DFT results

Ca2Ga2O5 (Ima2), Hf_Ga (4-fold site), 1 of 8 replaced by PBEsol => substitutional energy -1.50 eV